Computed values

crystal, case, method, remark, net Bader charge of the hafnium atom in the ground state [e], Bader charge of Hf with the core hole (hole charge included) [e]
hydroxylated monoclinic HfO₂ (1̄11) facet with 2.3 terminal OH and 2.3 μ-OH groups per nm², "surface Hf atom (bonded to 6 O, and to I of the adsorbate; 1.9 Å below the adsorbate-free surface's top heavy atom) beside intact adsorbed HI, coverage 0.76 per nm²", r2SCAN on r2SCAN+rVV10 geometries, "at best metastable, as a reacted form is lower", 2.62, 2.73